Calculated properties

Calculations on KBaAsS4 (P21/m) with r²SCAN+rVV10 shifted to the HSE06 gap yield a static index of refraction (electronic only) of 2.09, a clamped-ion dielectric permittivity ε(∞) of 4.39, an index of refraction n for 589 nm light of 2.18, an optical anisotropy Δn in the long-wavelength limit of 0.043, a birefringence Δn at 589 nm of 0.062 and an Abbe no. of 16.
With r2SCAN meta-GGA, we obtain for Ta₂Ac₂O₇Cl₂ (C2/m) a shortest Ta–O distance of 1.92 Å, a shortest Ac–O distance of 2.60 Å and a shortest Ac–Cl distance of 2.96 Å.
With r²SCAN+U, we obtain for U₃CaBa₄O₁₂ (C2/m) a volume of 16.9 Å^3/atom.
Calculations on KCuScS3 (P21/m) with r2SCAN meta-GGA yield a wavelength of the dip in reflectivity of 720 nm and a R at the reflectance dip of 12 %.
Calculations on VN2F4 (P2/m) with r²SCAN+U+rVV10 shifted to the HSE06 gap yield a threshold energy for direct absorption of 1 per micrometer of 5.79 eV, a calculated absorption edge offset above Eg of 1.74 eV, a threshold energy for direct absorption of 10 per micrometer of 6.29 eV, a direct contribution to the absorption coefficient at 589 nm of 0.00 per μm and a η_max of an ideal 0.5 μm thick solar cell (direct transitions only) of 0.0 %.
Calculations on MoZnMg₂N₄ (I4̄2m) with r²SCAN shifted to the HSE06 gap yield a RI at 589 nm (polarization ⊥ c) of 2.58 and a refractive index along the c axis at 589 nm of 2.41.
With r2SCAN meta-GGA, we obtain for Cu₉Sc₂Ca (R3̄m) a volume of 14.7 Å^3/atom.
With r²SCAN shifted to the HSE06 gap, we obtain for ScAcO₃ (Imma) a threshold energy for direct absorption of 1 per micrometer of 6.00 eV, a calculated absorption edge offset above Eg of 0.28 eV, a threshold energy for direct absorption of 10 per micrometer of 6.30 eV, a direct contribution to the absorption coefficient at 589 nm of 0.00 per μm and a η_max of an ideal 0.5 μm thick solar cell (direct transitions only) of 0.0 %.